* rhombohedral Au3Pd3Sc (space group R-3, no. 148), (0001)-oriented surface, 9.3 Å slab: PBEsol specific surface energy 1.27 J/m2
* orthorhombic MgN5Ti4 (space group Immm, no. 71), (001)-oriented surface, 14.9 Å slab: HISS E_vac − EF 3.16 eV
* trigonal As2BaHfO8 (space group P-3, no. 147): HSE06 cell length a 5.371 Å, lattice parameter c 7.660 Å
* hexagonal GaMgPr (space group P-62m, no. 189): r²SCAN near-Fermi-level density of states (DOS, window half-width ≈ 0.2 eV) 0.902 states/eV per atom, spin polarisation of the electronic states near the Fermi level 48.27 %, maximum site-projected spin moment 2.159 Bohr magnetons
* tetragonal Se4V5 (space group I4/m, no. 87): r²SCAN near-Fermi-level density of states (DOS, window half-width ≈ 0.4 eV) 0.650 states/eV per atom
* As5Te7I (space group P1), neutral I-on-Te antisite (site 3 of 7), 26-atom cell, from the pure elements: LDA (remark: doubtful: it includes the strain energy of another functional's geometry) formation energy E_f -0.44 eV
* orthorhombic As4Cu3MgSr2 (space group C222, no. 21), Mn on the Cu site (5-fold site), on 1 of 9 sublattice sites: r²SCAN+rVV10 (remark: doubtful) spin polarisation of the electronic states near the Fermi level -7.20 %
* orthorhombic Hf5Ir6Mg (space group Immm, no. 71), (001)-oriented surface, 13.0 Å slab: HSEsol (remark: doubtful: it includes the strain energy of another functional's geometry) specific surface energy 2.42 J/m2